Computed values

| compound | symmetry | theory | result |
|---|---|---|---|
| BaLu2O4 | Pnma, #62 | DFT-r2SCAN | nearest-neighbour bond length d(Lu–O) 2.20 Å; nearest-neighbour bond length d(Ba–O) 2.68 Å |
| RbAuBr5 | C2/c | r2SCAN+rVV10 | nearest-neighbour bond length d(Au–Br) 2.47 Å; nearest-neighbour bond length d(Rb–Br) 3.52 Å |
| matlockite-type EuIF | - | r2SCAN+rVV10 | nearest-neighbour bond length d(Eu–F) 2.50 Å; nearest-neighbour bond length d(Eu–I) 3.35 Å |
| chalcopyrite CuAlSe2 | I-42d, #122 | DFT-r2SCAN | nearest-neighbour bond length d(Al–Se) 2.40 Å; nearest-neighbour bond length d(Cu–Se) 2.42 Å |
| Ca6TaO8 | Fm-3m | DFT-r2SCAN | nearest-neighbour bond length d(Ta–O) 2.05 Å; nearest-neighbour bond length d(Ca–O) 2.37 Å |
| Sr3Cu2O4Br2 | I4/mmm, #139 | r2SCAN+rVV10 | nearest-neighbour bond length d(Cu–O) 1.97 Å; nearest-neighbour bond length d(Sr–O) 2.57 Å; nearest-neighbour bond length d(Cu–Br) 3.09 Å |
| SrIrPtSn2 | P4/nmm | DFT-r2SCAN | nearest-neighbour bond length d(Ir–Sn) 2.60 Å; nearest-neighbour bond length d(Pt–Sn) 2.68 Å; nearest-neighbour bond length d(Sr–Pt) 3.45 Å |
| Ba2NiP | Imm2, #44 | r2SCAN+rVV10 | nearest-neighbour bond length d(Ni–P) 2.16 Å; nearest-neighbour bond length d(Ba–Ni) 3.07 Å; nearest-neighbour bond length d(Ba–P) 3.13 Å |
| ZnMoO4 | P-1 | DFT-r2SCAN | nearest-neighbour bond length d(Mo–O) 1.73 Å; nearest-neighbour bond length d(Zn–O) 1.94 Å |
| NiS6F2 | C2/m | r2SCAN+rVV10 | nearest-neighbour spacing d(S–S) 2.04 Å; nearest-neighbour bond length d(Ni–F) 2.12 Å |
| MoNiP | P-62m | DFT-r2SCAN | nearest-neighbour bond length d(Ni–P) 2.22 Å; nearest-neighbour bond length d(Mo–P) 2.41 Å |
| Y2OCl3 | C2/m, #12 | r2SCAN+rVV10 | nearest-neighbour bond length d(Y–O) 2.20 Å; nearest-neighbour bond length d(Y–Cl) 2.70 Å |